According to HISS, the complex formed by hydrogen at an interstitial site and hafnium-site magnesium in ZrHfO$_{4}$ [Pc] (spin-polarized, total moment 1 μB at charge state 0 and 0 μB at charge state -1, not the lowest-energy structure but a metastable one at charge state -1) (remark: one charge is never the lowest (negative U)) has a mass-weighted displacement ΔQ between the charge states (0/-1) of 2.91 amu^½ Å and a largest displacement of an atom between the charge states (0/-1) of 0.20 Å.
According to DD-r²SCAN, Fe on Hf's site in HfSiO4 [I41/amd] (net spin 6 μB at charge 0 and 5 μB at charge -1) (remark: the spin is unsure) has a mass-weighted displacement ΔQ between the charge states (0/-1) of 3.30 amu^½ Å and a largest displacement of an atom between the charge states (0/-1) of 0.26 Å.
At the HSE06 level, the complex formed by hydrogen at an interstitial site and oxygen-site carbon in bixbyite In$_{2}$O$_{3}$ [Ia$\bar{3}$] (net spin moment: 1 μB for charge 0, 0 μB for charge -1) (remark: one charge is never the lowest (negative U)) shows a mass-weighted displacement ΔQ between the charge states (0/-1) of 3.05 amu^½ Å and a largest displacement of an atom between the charge states (0/-1) of 0.51 Å.
At the HSE06 level, lanthanum-site chromium in A-type La$_{2}$O$_{3}$ (net spin moment: 1 μB for charge +2, 2 μB for charge +1) shows a mass-weighted displacement ΔQ between the charge states (+2/+1) of 2.78 amu^½ Å and a largest displacement of an atom between the charge states (+2/+1) of 0.18 Å.
At the HSE06 level, the complex formed by silicon-site phosphorus and silicon-site boron in quartz (SiO$_{2}$) [P3$_{2}$21] (spin-polarized, total moment 1 μB at charge state -1 and 0 μB at charge state -2, not the lowest-energy structure but a metastable one at charge state -2) (remark: one charge is never the lowest (negative U); the pair isn't bound at some charges) shows a mass-weighted displacement ΔQ between the charge states (-1/-2) of 4.09 amu^½ Å and a largest displacement of an atom between the charge states (-1/-2) of 0.59 Å.
At the DD-r²SCAN level, Sr on Al's site in wurtzite AlN [P63mc] (net spin 1 μB at charge 0 and 0 μB at charge -1) shows a mass-weighted displacement ΔQ between the charge states (0/-1) of 2.15 amu^½ Å and a largest displacement of an atom between the charge states (0/-1) of 0.16 Å.
According to DD-r²SCAN, the complex formed by an oxygen monovacancy and oxygen-site sulfur in monoclinic HfO$_{2}$ (at O sites with 3 Hf neighbors (average 2.08 Å) and 3 Hf neighbors (average 2.08 Å), spin moment 1 μB in the -1 charge state and 0 μB in the -2 charge state) (remark: it has rearranged away from the named sites; one charge is never the lowest (negative U)) has a mass-weighted displacement ΔQ between the charge states (-1/-2) of 3.18 amu^½ Å and a largest displacement of an atom between the charge states (-1/-2) of 0.13 Å.
According to r2SCAN, titanium-site ruthenium in rutile (TiO$_{2}$) (net spin moment: 2 μB for charge 0, 1 μB for charge -1) (remark: depends on the cell's size) has a mass-weighted displacement ΔQ between the charge states (0/-1) of 1.34 amu^½ Å and a largest displacement of an atom between the charge states (0/-1) of 0.06 Å.
According to DD-r²SCAN, carbon-site boron in 3C-SiC (net spin moment: 2 μB for charge +1, 1 μB for charge 0) has a mass-weighted displacement ΔQ between the charge states (+1/0) of 0.80 amu^½ Å and a largest displacement of an atom between the charge states (+1/0) of 0.08 Å.
According to HSE06, interstitial H near the interface of pseudomorphic Ge on Si(001) (5.8 Å into the Ge from interface 1, bonded to 2 Ge at charge +1, bonded to 1 Ge at charge -1) (remark: one site in one model; one charge is only metastable; a charge may be bound only by the small cell; this method missed its lab check; includes rebonding) has a mass-weighted displacement ΔQ between the charge states (0/-1) of 8.4 amu^½ Å.
At the DD-r²SCAN level, oxygen-site phosphorus in wurtzite ZnO [P6$_{3}$mc] (net spin moment: 1 μB for charge +4, 0 μB for charge +3) (remark: it has rearranged away from the named sites; one charge is never the lowest (negative U); the same atoms are lower as another defect; an unsure charge correction) shows a mass-weighted displacement ΔQ between the charge states (+4/+3) of 9.83 amu^½ Å and a largest displacement of an atom between the charge states (+4/+3) of 1.04 Å.
According to HISS, oxygen-site nitrogen in theta-Al$_{2}$O$_{3}$ (3-fold Al-coordinated O site, mean distance 1.83 Å, total magnetic moment 1 μB for q = +2 and 0 μB for q = +1, metastable configuration for q = +1) has a mass-weighted displacement ΔQ between the charge states (+2/+1) of 2.84 amu^½ Å and a largest displacement of an atom between the charge states (+2/+1) of 0.40 Å.
At the r2SCAN level, the complex formed by silicon on the nitrogen site and silicon-site boron in β-Si$_{3}$N$_{4}$ [P6$_{3}$/m] (3-fold Si-coordinated N site, mean distance 1.73 Å, total magnetic moment 1 μB for q = +1 and 0 μB for q = 0) (remark: the same atoms are lower as another defect) shows a mass-weighted displacement ΔQ between the charge states (+1/0) of 1.06 amu^½ Å and a largest displacement of an atom between the charge states (+1/0) of 0.17 Å.
At the r2SCAN level, an yttrium monovacancy in bixbyite Y$_{2}$O$_{3}$ (6-fold O-coordinated Y site, mean distance 2.28 Å, total magnetic moment 1 μB for q = 0 and 0 μB for q = -1) (remark: one charge is never the lowest (negative U)) shows a mass-weighted displacement ΔQ between the charge states (0/-1) of 2.84 amu^½ Å and a largest displacement of an atom between the charge states (0/-1) of 0.12 Å.
At the HSE06 level, the complex formed by cobalt at an interstitial site and substitutional carbon in diamond cubic Si [Fd$\bar{3}$m] (net spin moment: 2 μB for charge +1, 1 μB for charge 0) (remark: the pair isn't bound at some charges) shows a mass-weighted displacement ΔQ between the charge states (+1/0) of 2.45 amu^½ Å and a largest displacement of an atom between the charge states (+1/0) of 0.18 Å.
According to r2SCAN, magnesium-site mercury in rock-salt MgO (net spin moment: 1 μB for charge -1, 0 μB for charge -2) has a mass-weighted displacement ΔQ between the charge states (-1/-2) of 1.19 amu^½ Å and a largest displacement of an atom between the charge states (-1/-2) of 0.08 Å.